Computed values

| Formula | Symmetry | Case | Theory | Remark | Result |
|---|---|---|---|---|---|
| CaAgRhH6 | No. 216 | -1.5% [001] uniaxial strain | r2SCAN | - | strain-induced change in total energy 0.496 meV/atom; σ_uniaxial (tensile > 0) -1.109 GPa |
| TiZnBi | No. 139 | - | HSE06 | - | electronic DOS in a window of about ±0.2 eV centered on the Fermi energy 0.414 states/eV per atom |
| Cs2TeCl4I2 | No. 87 | - | SevenNet-0+D3(BJ) (machine-learned potential) | doubtful: it relaxed to a cell whose proportions differ from the given one's by over 8% | volume per atom 36.6 Å3/atom |
| FrCuS | No. 63 | - | DD-r²SCANH | - | calculated direct band gap 3.476 eV |
| Mg2ScNbO6 | No. 225 | - | BEEF-vdW | without LO-TO splitting | top zone-centre optical mode 902 cm-1 |
| Ca2Sb | No. 129 | constrained to the Y2Sb lattice | r2SCAN | - | electronic DOS in a window of about ±0.2 eV centered on the Fermi energy 1.001 states/eV per atom; free-carrier plasma energy averaged over all directions 1.703 eV; bare in-plane plasma frequency ωp,ab 1.839 eV; free-carrier plasma energy in the c direction 1.392 eV; orientation-averaged ρλ product 24.80 10⁻¹⁶ Ω m²; ρλ perpendicular to the c-axis 21.34 10⁻¹⁶ Ω m² |
| SrCuSn | No. 194 | - | LDA | - | volume per atom 25.4 Å3/atom |
| WMo2 | No. 69 | - | vdW-DF2 | - | electronic DOS in a window of about ±0.2 eV centered on the Fermi energy 0.647 states/eV per atom; average electron speed at the Fermi level 6.609 10⁵ m/s |
| Y2PtN2 | No. 139 | - | PBEsol | doubtful | electrical resistivity at 300 K 34.5 μΩ cm |
| LiCuInAlS4 | I-4 | - | r²SCAN+SOC | - | CBM effective mass 0.29 m_0 |
| GeSi5 | No. 119 | pressurized to 3 GPa | PBEsol | doubtful: two programs disagree under PBEsol | κph ∥ c at room temperature 45.58 W/mK |
| Ta2NbVS8 | Pmm2 | - | r²SCAN+D3(BJ) | doubtful | total magnetic moment per atom 0.03 μB/atom |
| Zn2SnSe3S | No. 8 | - | r2SCAN | - | E_form -0.67 eV atom⁻¹ |
| Zr2N2Se | No. 194 | pressurized to 4 GPa | HISS | without LO-TO splitting | top zone-centre optical mode 706 cm-1 |
| ordered In0.4Sc0.6N | No. 12 | - | r²SCAN+rVV10 | doubtful: it includes the strain energy of another functional's geometry | E_form -1.36 eV atom⁻¹ |
| ordered Cd0.5Zn0.5S0.25Se0.75 | No. 160 | - | PBEsol | - | mh* (harmonic average over directions) 0.209 m_0; G_Hill 20.35 GPa; E_Hill 54.71 GPa; elastic stiffness constant C11 87.41 GPa; elastic stiffness constant C12 41.73 GPa |